[r2SCAN] underdense amorphous InGaZnO4 of density 4.75 g/cm³, Ga atom (bonded to 4 O; 3.93 Å from the defect) at an O vacancy holding two H (charge 0; as two H on metals; the missing O was bonded to 2 In and 1 Zn; nearest metals In at 2.1 Å, In at 2.5 Å, Zn at 2.5 Å, Zn at 2.6 Å and Zn at 3.7 Å) (remark: not checked against measurements; a learned potential made the glass; with the core hole its sign may differ): initial-state ΔBE(Ga 1s) vs. the Ga mean in the defect-free film = 0.00 eV, initial-state contribution to the Ga 1s binding energy shift, referenced to the same atom with no defect present = -0.28 eV
[r²SCAN+rVV10] densified vitreous SiO2, one Ne atom, saddle-point configuration at one amorphous cell's bottleneck, nearest atom 1.93 Å from the bottleneck center in the gas-free matrix, minimum penetrant–matrix distance Ne–O 2.20 Å (remark: the glass is a bond-switching model): ω_harm of the guest (highest mode, fixed host) = 390 cm^-1, 2nd highest harmonic frequency from the guest-only partial Hessian = 210 cm^-1